Calculated properties

At the r²SCAN+rVV10 level, pyrrole adsorbed on bare NiAl(110) (molecularly adsorbed at 1.08 per nm²) shows a shortest nonbonded distance from C of the adsorbed species to Al of the substrate surface of 3.07 Å.